First-principles data

With ωB97M-V/SMD//B3LYP-D4 with no outer waters, we obtain for [Cu(C3H4N2)(OH)(H2O)3]⁺(aq) (square pyramidal, doublet, ligand bound by 1 ring N, protonated at ring N; ligand, in any protonation state: pyrazole) an intrinsic atomic orbital (IAO) charge of the Cu atom of 1.40 e, an intrinsic atomic orbital charge on the pyrazole ligand of 0.12 e, an IAO charge per coordinated H2O (avg.) of 0.07 e, an intrinsic atomic orbital (IAO) charge of the hydroxo ligand of -0.74 e, a max q_IAO(H) of 0.439 e and an atomic spin population of copper of 0.72.
Calculations on aqueous [Cu(C2H7NO)(OH)] (linear, singlet, ligand bound by 1 amine N, protonated at alcohol O; ligand, in any protonation state: ethanolamine) with ωB97M-V/SMD//B3LYP-D4 with no outer waters yield an intrinsic atomic orbital (IAO) charge of the Cu atom of 0.66 e, an intrinsic atomic orbital charge on the ethanolamine ligand of 0.16 e, an intrinsic atomic orbital (IAO) charge of the hydroxo ligand of -0.82 e and a max q_IAO(H) of 0.410 e.
Calculations on [Cu(NH3)3]⁺(aq) (trigonal planar, singlet) with ωB97M-V/SMD//B3LYP-D4 with no outer waters yield an intrinsic atomic orbital (IAO) charge of the Cu atom of 0.70 e, a mean charge on an ammine (NH3) ligand from intrinsic atomic orbital analysis of 0.10 e and a max q_IAO(H) of 0.330 e.
Calculations on [Cu(NO2)(H2O)3] in water (roughly tetrahedral, singlet, ligand bound by 1 N; ligand, in any protonation state: nitrite) with ωB97M-V/SMD//B3LYP-D4 with no outer waters yield an intrinsic atomic orbital (IAO) charge of the Cu atom of 0.73 e, an IAO charge on the NO2 ligand of -0.83 e, an IAO charge per coordinated H2O (avg.) of 0.03 e and a max q_IAO(H) of 0.433 e.
Calculations on aqueous [Cu(CH4N2S)(H2O)3]⁺ (distorted tetrahedral, singlet, ligand bound by 1 S; ligand, in any protonation state: thiourea) with ωB97M-V/SMD//B3LYP-D4 with no outer waters yield an intrinsic atomic orbital (IAO) charge of the Cu atom of 0.68 e, an intrinsic atomic orbital charge on the thiourea ligand of 0.14 e, an IAO charge per coordinated H2O (avg.) of 0.06 e and a max q_IAO(H) of 0.430 e.
With ωB97M-V/SMD//B3LYP-D4 with no outer waters, we obtain for aqueous [Cu(C4H2O4)(H2O)3] (square pyramidal, doublet, ligand bound by 2 carboxyl O; ligand, in any protonation state: maleate) an intrinsic atomic orbital (IAO) charge of the Cu atom of 1.43 e, an intrinsic atomic orbital charge on the maleate ligand of -1.65 e, an IAO charge per coordinated H2O (avg.) of 0.07 e, a max q_IAO(H) of 0.439 e and an atomic spin population of copper of 0.75.
Calculations on [Cu(C2H4N4)(OH)(H2O)3]⁺(aq) (square pyramidal, doublet, ligand bound by 1 ring N, protonated at ring N; ligand, in any protonation state: 3-amino-1,2,4-triazole) with ωB97M-V/SMD//B3LYP-D4 with no outer waters yield an intrinsic atomic orbital (IAO) charge of the Cu atom of 1.40 e, an intrinsic atomic orbital charge on the 3-amino-1,2,4-triazole ligand of 0.17 e, an IAO charge per coordinated H2O (avg.) of 0.05 e, an intrinsic atomic orbital (IAO) charge of the hydroxo ligand of -0.72 e, a max q_IAO(H) of 0.436 e and an atomic spin population of copper of 0.73.
With ωB97M-V/SMD//B3LYP-D4 with no outer waters, we obtain for [Cu(N2H4)(H2O)2]⁺(aq) (T-shaped, singlet, ligand bound by 1 amine N; ligand, in any protonation state: hydrazine) an intrinsic atomic orbital (IAO) charge of the Cu atom of 0.73 e, an IAO charge on the N2H4 ligand of 0.21 e, an IAO charge per coordinated H2O (avg.) of 0.03 e and a max q_IAO(H) of 0.445 e.
Calculations on aqueous [Cu(C3H3O4)(H2O)2] (distorted T-shaped, singlet, ligand bound by 1 carboxyl O, protonated at carboxyl O; ligand, in any protonation state: malonate) with ωB97M-V/SMD//B3LYP-D4 with no outer waters yield an intrinsic atomic orbital (IAO) charge of the Cu atom of 0.73 e, an intrinsic atomic orbital charge on the malonate ligand of -0.79 e, an IAO charge per coordinated H2O (avg.) of 0.03 e and a max q_IAO(H) of 0.442 e.
Calculations on aqueous [Cu(CH2N5)2(H2O)3] (square pyramidal, doublet, ligand bound by 2 ring N; ligand, in any protonation state: 5-aminotetrazolate) with ωB97M-V/SMD//B3LYP-D4 with no outer waters yield an intrinsic atomic orbital (IAO) charge of the Cu atom of 1.39 e, a mean intrinsic atomic orbital charge per 5-aminotetrazolate ligand of -0.75 e, an IAO charge per coordinated H2O (avg.) of 0.04 e, a max q_IAO(H) of 0.424 e and an atomic spin population of copper of 0.74.
Calculations on [Cu(C6H4N3)(H2O)4]⁺(aq) (square pyramidal, doublet, ligand bound by 1 ring N; ligand, in any protonation state: benzotriazole) with ωB97M-V/SMD//B3LYP-D4 with no outer waters yield an intrinsic atomic orbital (IAO) charge of the Cu atom of 1.43 e, an intrinsic atomic orbital charge on the benzotriazole ligand of -0.69 e, an IAO charge per coordinated H2O (avg.) of 0.06 e, a max q_IAO(H) of 0.445 e and an atomic spin population of copper of 0.74.
With ωB97M-V/SMD//B3LYP-D4 with no outer waters, we obtain for [Cu(OH)3(H2O)] in water (square planar, spin multiplicity 1) an intrinsic atomic orbital (IAO) charge of the Cu atom of 1.55 e, an average IAO charge per hydroxide ligand of -0.57 e, an IAO charge on the water ligand of 0.15 e and a max q_IAO(H) of 0.450 e.
With ωB97M-V/SMD//B3LYP-D4 with no outer waters, we obtain for [Cu(C2H8N2)2]⁺(aq) (distorted tetrahedral, singlet, ligand bound by 4 amine N; ligand, in any protonation state: ethylenediamine) an intrinsic atomic orbital (IAO) charge of the Cu atom of 0.68 e, a mean intrinsic atomic orbital charge per ethylenediamine ligand of 0.16 e and a max q_IAO(H) of 0.318 e.
Calculations on [Cu(C6H4NO2)(H2O)] in water (distorted T-shaped, singlet, ligand bound by 1 carboxyl O and 1 ring N; ligand, in any protonation state: picolinate) with ωB97M-V/SMD//B3LYP-D4 with no outer waters (remark: a structure keeps a stray imaginary mode) yield an intrinsic atomic orbital (IAO) charge of the Cu atom of 0.73 e, an intrinsic atomic orbital charge on the picolinate ligand of -0.83 e, an IAO charge on the water ligand of 0.10 e and a max q_IAO(H) of 0.442 e.
With ωB97M-V/SMD//B3LYP-D4 with no outer waters, we obtain for aqueous [Cu(C3H3NS)(H2O)5]²⁺ (octahedral, doublet, ligand bound by 1 ring N; ligand, in any protonation state: thiazole) an intrinsic atomic orbital (IAO) charge of the Cu atom of 1.45 e, an intrinsic atomic orbital charge on the thiazole ligand of 0.16 e, an IAO charge per coordinated H2O (avg.) of 0.08 e, a max q_IAO(H) of 0.440 e and an atomic spin population of copper of 0.78.
Calculations on [Cu(C6H5O7)(H2O)3]- in aqueous media (octahedral, doublet, ligand bound by 1 alcohol OH and 2 carboxyl O, protonated at coordinated alcohol O; ligand, in any protonation state: citrate) with ωB97M-V/SMD//B3LYP-D4 with no outer waters yield an intrinsic atomic orbital (IAO) charge of the Cu atom of 1.42 e, an intrinsic atomic orbital charge on the citrate ligand of -2.64 e, an IAO charge per coordinated H2O (avg.) of 0.07 e, a max q_IAO(H) of 0.437 e and an atomic spin population of copper of 0.77.
With ωB97M-V/SMD//B3LYP-D4 with no outer waters, we obtain for [Cu(HS)(H2O)4]⁺(aq) (square pyramidal, doublet; ligand, in any protonation state: sulfide) an intrinsic atomic orbital (IAO) charge of the Cu atom of 1.30 e, an IAO charge on the HS ligand of -0.61 e, an IAO charge per coordinated H2O (avg.) of 0.08 e, a max q_IAO(H) of 0.438 e and an atomic spin population of copper of 0.66.
With ωB97M-V/SMD//B3LYP-D4 with no outer waters, we obtain for [Cu(C3H6NO2)(H2O)] in water (distorted T-shaped, singlet, ligand bound by 1 amine N and 1 carboxyl O; ligand, in any protonation state: L-alaninate) an intrinsic atomic orbital (IAO) charge of the Cu atom of 0.71 e, an intrinsic atomic orbital charge on the L-alaninate ligand of -0.81 e, an IAO charge on the water ligand of 0.10 e and a max q_IAO(H) of 0.442 e.
Calculations on [Cu(HO2)2(H2O)3] in water (square pyramidal, doublet, ligand bound by 2 O, protonated at O ×2; ligand, in any protonation state: peroxide) with ωB97M-V/SMD//B3LYP-D4 with no outer waters yield an intrinsic atomic orbital (IAO) charge of the Cu atom of 1.35 e, a mean IAO partial charge per coordinated HO2 of -0.72 e, an IAO charge per coordinated H2O (avg.) of 0.03 e, a max q_IAO(H) of 0.431 e and an atomic spin population of copper of 0.68.
With ωB97M-V/SMD//B3LYP-D4 with no outer waters, we obtain for [Cu(NH3)(OH)(H2O)3]⁺(aq) (square pyramidal, doublet) an intrinsic atomic orbital (IAO) charge of the Cu atom of 1.39 e, an intrinsic atomic orbital charge on the ammonia ligand of 0.16 e, an IAO charge per coordinated H2O (avg.) of 0.07 e, an intrinsic atomic orbital (IAO) charge of the hydroxo ligand of -0.76 e, a max q_IAO(H) of 0.438 e and an atomic spin population of copper of 0.71.
Calculations on [Cu(C2H4NO2)2(H2O)] in water (square pyramidal, doublet, ligand bound by 2 amine N and 2 carboxyl O; ligand, in any protonation state: glycinate) with ωB97M-V/SMD//B3LYP-D4 with no outer waters yield an intrinsic atomic orbital (IAO) charge of the Cu atom of 1.36 e, a mean intrinsic atomic orbital charge per glycinate ligand of -0.70 e, an IAO charge on the water ligand of 0.03 e, a max q_IAO(H) of 0.421 e and an atomic spin population of copper of 0.70.
With ωB97M-V/SMD//B3LYP-D4 with no outer waters, we obtain for [Cu(NH3)(H2O)4]²⁺(aq) (square pyramidal, doublet) an intrinsic atomic orbital (IAO) charge of the Cu atom of 1.45 e, an intrinsic atomic orbital charge on the ammonia ligand of 0.19 e, an IAO charge per coordinated H2O (avg.) of 0.09 e, a max q_IAO(H) of 0.444 e and an atomic spin population of copper of 0.76.
Calculations on [Cu(SO4)(H2O)3]- in aqueous media (roughly tetrahedral, singlet, ligand bound by 1 sulfuryl O; ligand, in any protonation state: sulfate) with ωB97M-V/SMD//B3LYP-D4 with no outer waters yield an intrinsic atomic orbital (IAO) charge of the Cu atom of 0.73 e, an IAO charge on the SO4 ligand of -1.72 e, an IAO charge per coordinated H2O (avg.) of 0.00 e and a max q_IAO(H) of 0.436 e.